## AlIn3As3Sb (Pmm2)
PET-MAD-S 1.6 (machine-learned potential) results
incompressibility: 55 GPa

## CdZnO2 (P4/mmm)
DFT-r2SCAN results
lattice parameter a: 3.201 Å
c-axis length: 4.515 Å
mass density: 7.528 g/cm³
mean NN distance: 2.257 Å
minimum first-shell distance around Zn: 2.257 Å
largest Zn–ligand distance in the first coordination shell: 2.264 Å

## InZnAgTi (P4mm)
PBEsol+DMFT results
max. long-lived d moment (PM state): 0.439 Bohr magnetons
instantaneous d-shell moment (maximum over sites): 1.743 Bohr magnetons
quasiparticle mass enhancement factor m*/m_b: 1.374

## Cs2SeI4 (I4/mmm)
DFT-PBEsol results
incompressibility: 8 GPa

## ZnK3F6 (P-1), under biaxial strain of +3% in the (001) plane
PET-MAD-S 1.6 (machine-learned potential) results
remark: without LO-TO splitting
highest optical phonon frequency at Γ: 476 1/cm

## tungsten phosphide (WP) (P6_3/mmc), starting from the wurtzite structure
PET-OMAD-S (machine-learned potential) results
E_f: 0.20 eV/atom

## RuPt (P4/mmm)
r²SCAN+SOC results
mean density of states in a window of roughly ±0.2 eV centred on E_F: 1.348 states/eV per atom

## InSiO3 (P-31m)
DFT (LDA) results
elastic stiffness constant C33: 180.8 GPa
elastic stiffness constant C44: 41.50 GPa
max. Γ phonon freq. (computed cell): 870.4 1/cm
ν_H: 0.314
longitudinal acoustic velocity (polycrystalline average): 6.582 km s⁻¹
isotropic aggregate V_S: 3.430 km s⁻¹

## InZn2Pt (I-4m2)
r²SCAN+SOC results
calculated energy band gap: 0.00 eV

## monoclinic WO3 (P21/c), -1% uniaxial strain along [100]
DFT (LDA) results
remark: doubtful: the cells may differ in a second way, such as a distortion that only some of them made, so their differences needn't come from the stated change
calculated minimum direct energy gap: 1.383 eV
observed: unstrained WO3 (P21/c): smallest direct gap = 3.5 eV (direct optical gap, photoelectrochemical)

## VHfI6 (C2/m)
DFT (LDA) results
magnetic moment: 0.00 μB/atom

## Au4SrBa (P6/mmm)
PET-OMat-S (machine-learned potential) results
elastic stiffness constant C44: 17.27 GPa
ν_H: 0.362
longitudinal acoustic velocity (polycrystalline average): 2.521 km s⁻¹
isotropic aggregate V_S: 1.174 km s⁻¹
Debye temperature from elastic constants: 129.8 K

## open-framework silicon (Si24) (Cmcm)
DFT (LDA) results
remark: without LO-TO splitting
highest optical phonon frequency at Γ: 534 1/cm
observed: Si (diamond, Fd-3m): highest zone-centre phonon = 520.2 cm⁻¹ (single crystal, 298 K, Raman scattering)

## ZnCoSr2O2Se2 (P3m1), -1.5% uniaxial deformation along [11-20], cell otherwise fixed
LC-ωPBE results
remark: not the ground state
maximum local spin moment: 2.567 Bohr magnetons

## Cd3Mg2S3Se2 (R3m), under biaxial strain of -1.5% in the (0001) plane
DFT-HSE06 results
calculated minimum direct energy gap: 1.858 eV
strain energy per atom: 3.533 meV per atom
⟨σ_∥⟩ (tension positive): -1.480 GPa

## In2Pb2O5 (P4/mmm)
DFT-r2SCAN results
min. optical phonon freq. at Γ (imag. as negative): -161.9 1/cm

## Al3Ga2As5 (Cm), under 1 GPa
DFT-PBEsol results
remark: without LO-TO splitting
highest optical phonon frequency at Γ: 369 1/cm

## PtLi2Cs2O4 (C2/m)
DFT-PBEsol results
modulus of rigidity (Hill average): 34.21 GPa
E_Hill: 86.23 GPa
ν_H: 0.260
longitudinal acoustic velocity (polycrystalline average): 3.874 km s⁻¹
isotropic aggregate V_S: 2.205 km s⁻¹

## In3AlP2Sb2 (Cm)
PET-OMAD-S (machine-learned potential) results
incompressibility: 54 GPa

## Au2Mn (Immm), in the MnPt2 lattice
DFT-HSE06 results
mean density of states in a window of roughly ±0.2 eV centred on E_F: 0.289 states/eV per atom
spin polarization near the Fermi level: -27.39 %
maximum local spin moment: 4.340 Bohr magnetons
observed: unstrained Au2Mn (CaC2 type, I4/mmm): ordered moment = 3 μB (for Mn)

## V3Mo5 (P4/mmm)
OFR2 results
mean density of states in a window of roughly ±0.2 eV centred on E_F: 0.576 states/eV per atom

## GaAl5Sb6 (Pmm2)
DFT-r2SCAN results
isotropic aggregate V_S: 2.731 km s⁻¹
Debye temperature from elastic constants: 292.4 K

## Cs2FrI3Cl6 (C2/m)
DD-RSH-CAM results
calculated minimum direct energy gap: 4.851 eV

## VMoN (P4/nmm)
MS-B86bl results
mean density of states in a window of roughly ±0.2 eV centred on E_F: 0.595 states/eV per atom